{"compound": "Na2TeO4", "space_group": "Pbcn", "system": "at 300 K", "method": "r2SCAN", "third-order force as a percentage of the second-order force for classical thermal displacements": 16, "four-phonon scattering as a percentage of all scattering of heat-carrying phonons": 20, "percentage of κ_lat carried by phonon coherences": 26}
{"compound": "A-type Eu2O3", "space_group": "P-3m1", "system": "T = 600 K", "method": "r2SCAN", "third-order force as a percentage of the second-order force for classical thermal displacements": 22, "four-phonon scattering as a percentage of all scattering of heat-carrying phonons": 14, "percentage of κ_lat carried by phonon coherences": 10}
{"compound": "GeO8P2Pb", "space_group": "C2/c", "system": "T = 300 K", "method": "r2SCAN", "third-order force as a percentage of the second-order force for classical thermal displacements": 13, "four-phonon scattering as a percentage of all scattering of heat-carrying phonons": 14, "percentage of κ_lat carried by phonon coherences": 25}
{"compound": "NbO6SmSr2", "space_group": "P2_1/c", "system": "T = 300 K", "method": "r2SCAN", "third-order force as a percentage of the second-order force for classical thermal displacements": 16, "four-phonon scattering as a percentage of all scattering of heat-carrying phonons": 14, "percentage of κ_lat carried by phonon coherences": 22}
{"compound": "Al10Mn3", "space_group": "P6_3/mmc", "system": "T = 600 K", "method": "r2SCAN", "third-order force as a percentage of the second-order force for classical thermal displacements": 21, "four-phonon scattering as a percentage of all scattering of heat-carrying phonons": 10, "percentage of κ_lat carried by phonon coherences": 16}
{"compound": "Ag2AlO4Sc", "space_group": "P-3m1", "system": "T = 600 K", "method": "r2SCAN", "third-order force as a percentage of the second-order force for classical thermal displacements": 23, "four-phonon scattering as a percentage of all scattering of heat-carrying phonons": 18, "percentage of κ_lat carried by phonon coherences": 5}
{"compound": "La2O5Pt2", "space_group": "P4_2/m", "system": "T = 600 K", "method": "r2SCAN", "third-order force as a percentage of the second-order force for classical thermal displacements": 23, "four-phonon scattering as a percentage of all scattering of heat-carrying phonons": 8, "percentage of κ_lat carried by phonon coherences": 9}
{"compound": "P4Sr3Zn2", "space_group": "C2/m", "system": "T = 300 K", "method": "r2SCAN", "third-order force as a percentage of the second-order force for classical thermal displacements": 21, "four-phonon scattering as a percentage of all scattering of heat-carrying phonons": 5, "percentage of κ_lat carried by phonon coherences": 4}
{"compound": "Ag4HfTe4", "space_group": "I-42m", "system": "T = 300 K", "method": "r2SCAN+rVV10", "third-order force as a percentage of the second-order force for classical thermal displacements": 23, "four-phonon scattering as a percentage of all scattering of heat-carrying phonons": 29, "percentage of κ_lat carried by phonon coherences": 10}
{"compound": "LiMgN", "space_group": "Pnma", "system": "T = 300 K", "method": "r2SCAN", "third-order force as a percentage of the second-order force for classical thermal displacements": 15, "four-phonon scattering as a percentage of all scattering of heat-carrying phonons": 9, "percentage of κ_lat carried by phonon coherences": 7}
{"compound": "Ca3P2", "space_group": "C2/m", "system": "at 300 K", "method": "r2SCAN+rVV10", "third-order force as a percentage of the second-order force for classical thermal displacements": 18, "four-phonon scattering as a percentage of all scattering of heat-carrying phonons": 10, "percentage of κ_lat carried by phonon coherences": 13}
{"compound": "AgBa2O6Pt", "space_group": "I4/m", "system": "T = 300 K", "method": "r2SCAN", "third-order force as a percentage of the second-order force for classical thermal displacements": 23, "four-phonon scattering as a percentage of all scattering of heat-carrying phonons": 11, "percentage of κ_lat carried by phonon coherences": 18}
{"compound": "PdS2SeSi", "space_group": "C2/m", "system": "T = 300 K", "method": "r2SCAN+rVV10", "third-order force as a percentage of the second-order force for classical thermal displacements": 17, "four-phonon scattering as a percentage of all scattering of heat-carrying phonons": 9, "percentage of κ_lat carried by phonon coherences": 1}
{"compound": "BiIn2Se4", "space_group": "P4/nnc", "system": "T = 300 K", "method": "r2SCAN+rVV10", "third-order force as a percentage of the second-order force for classical thermal displacements": 19, "four-phonon scattering as a percentage of all scattering of heat-carrying phonons": 11, "percentage of κ_lat carried by phonon coherences": 7}
{"compound": "F7RhSr2", "space_group": "P2_1/c", "system": "T = 300 K", "method": "r2SCAN", "third-order force as a percentage of the second-order force for classical thermal displacements": 19, "four-phonon scattering as a percentage of all scattering of heat-carrying phonons": 13, "percentage of κ_lat carried by phonon coherences": 37}
{"compound": "Ru3Sb2Ti2", "space_group": "R3m", "system": "T = 600 K", "method": "r2SCAN", "third-order force as a percentage of the second-order force for classical thermal displacements": 19, "four-phonon scattering as a percentage of all scattering of heat-carrying phonons": 6, "percentage of κ_lat carried by phonon coherences": 3}
{"compound": "Cd2CuGaTe4", "space_group": "I-42m", "system": "T = 300 K", "method": "r2SCAN+rVV10", "third-order force as a percentage of the second-order force for classical thermal displacements": 22, "four-phonon scattering as a percentage of all scattering of heat-carrying phonons": 19, "percentage of κ_lat carried by phonon coherences": 2}
{"compound": "FeO7SbY2", "space_group": "Imma", "system": "T = 300 K", "method": "r2SCAN+U", "third-order force as a percentage of the second-order force for classical thermal displacements": 13, "four-phonon scattering as a percentage of all scattering of heat-carrying phonons": 18, "percentage of κ_lat carried by phonon coherences": 25}
{"compound": "Bi2Se2Te", "space_group": "R3m", "system": "T = 300 K", "method": "r2SCAN+rVV10", "third-order force as a percentage of the second-order force for classical thermal displacements": 20, "four-phonon scattering as a percentage of all scattering of heat-carrying phonons": 7, "percentage of κ_lat carried by phonon coherences": 7}
{"compound": "NaO6ScSi2", "space_group": "C2/c", "system": "T = 600 K", "method": "r2SCAN", "third-order force as a percentage of the second-order force for classical thermal displacements": 19, "four-phonon scattering as a percentage of all scattering of heat-carrying phonons": 20, "percentage of κ_lat carried by phonon coherences": 30}
{"compound": "As4BeMgSn2", "space_group": "I-4", "system": "T = 300 K", "method": "r2SCAN+rVV10", "third-order force as a percentage of the second-order force for classical thermal displacements": 17, "four-phonon scattering as a percentage of all scattering of heat-carrying phonons": 9, "percentage of κ_lat carried by phonon coherences": 0.00}
{"compound": "HfO8Zr3", "space_group": "I-42m", "system": "T = 300 K", "method": "r2SCAN", "third-order force as a percentage of the second-order force for classical thermal displacements": 12, "four-phonon scattering as a percentage of all scattering of heat-carrying phonons": 13, "percentage of κ_lat carried by phonon coherences": 23}
{"compound": "BrO4Y3", "space_group": "Cmcm", "system": "T = 300 K", "method": "r2SCAN", "third-order force as a percentage of the second-order force for classical thermal displacements": 15, "four-phonon scattering as a percentage of all scattering of heat-carrying phonons": 9, "percentage of κ_lat carried by phonon coherences": 4}
{"compound": "Cl2O7Sm2Ta2", "space_group": "C2/m", "system": "T = 300 K", "method": "r2SCAN", "third-order force as a percentage of the second-order force for classical thermal displacements": 13, "four-phonon scattering as a percentage of all scattering of heat-carrying phonons": 5, "percentage of κ_lat carried by phonon coherences": 6}